At the rMS-RPBEl level, ZrWCoSi2 in I-4m2 (-1.5% biaxial strain in the (001) plane) shows an average DOS within approximately ±0.2 eV of the Fermi level of 0.646 states/eV per atom, an electron spin polarization in an energy window around E<sub>F</sub> of -11.61 % and a maximum local spin moment of 1.288 μB.

According to DFT-HSE06, the La-Rh-Hg compound La<sub>2</sub>Rh<sub>3</sub>Hg in R-3m, No. 166 has an average DOS within approximately ±0.2 eV of the Fermi level of 0.512 states/eV per atom, an isotropic shear modulus μ (Hill approximation) of 35.50 GPa, an isotropic Young's modulus in the Voigt–Reuss–Hill (VRH) scheme of 96.44 GPa, a stiffness matrix element C11 of 158.1 GPa, a stiffness matrix element C12 of 55.14 GPa and a stiffness matrix element C13 of 107.0 GPa.

At the DFT-PBEsol level, L12 Co<sub>3</sub>Ti in Pm-3m, No. 221 (uniaxially strained by +2.4% along [111]) (remark: doubtful) shows an average DOS within approximately ±0.2 eV of the Fermi level of 1.130 states/eV per atom and an electron spin polarization in an energy window around E<sub>F</sub> of -74.02 %.

According to DFT-PBEsol, In<sub>3</sub>BN<sub>2</sub>P<sub>2</sub> in P3m1, No. 156 (1.5 GPa) has an average DOS within approximately ±0.2 eV of the Fermi level of 0.111 states/eV per atom.

At the DFT (LDA) level, Ni4Co2AuIn3 in Pm shows an average DOS within approximately ±0.2 eV of the Fermi level of 1.212 states/eV per atom, an electron spin polarization in an energy window around E<sub>F</sub> of -54.17 % and a maximum local spin moment of 1.652 μB.

At the LAK level, MAX-phase InZr<sub>2</sub>N (+6.75% [0001]/[1-100] shear strain) shows an average DOS within approximately ±0.2 eV of the Fermi level of 0.406 states/eV per atom.

At the rVV10 level, ReS3Se3Ti2 in Cm, monoclinic (in the Hf2ReS3Se3 lattice) shows an average DOS within approximately ±0.2 eV of the Fermi level of 0.347 states/eV per atom.

According to DFT-PBEsol, ScNiBi2 in P4/nmm has an average DOS within approximately ±0.2 eV of the Fermi level of 0.632 states/eV per atom.